wurtzite AlN in P63mc, Zr on Al's site next to a vacancy of Al, charge -1, spin 1/2, about C1 symmetry, nucleus: Al with 4 N at 1.87 to 1.89 Å, 1.87 Å from the atom with the most spin; DFT-HSE06 (remark: the isotropic part lacks core polarization); ²⁷Al isotropic hyperfine coupling constant: -29.5 MHz; axial part b of the aluminum-27 hyperfine interaction (A∥ = A_iso + 2b): 1.33 MHz
θ-Al2O3 in C2/m, Ga on Al's site next to Si on Al's site, charge 0, spin 1/2, on the Al site with 4 O at a mean 1.77 Å and the Al site with 4 O at a mean 1.77 Å, about C1 symmetry, nucleus: Al with 6 O at 1.80 to 2.02 Å, 3.28 Å from the atom with the most spin; PBEsol on HSE06 geometries (remark: this charge is never the stable one; the isotropic part lacks core polarization); ²⁷Al isotropic hyperfine coupling constant: 81.4 MHz; axial part b of the aluminum-27 hyperfine interaction (A∥ = A_iso + 2b): 3.24 MHz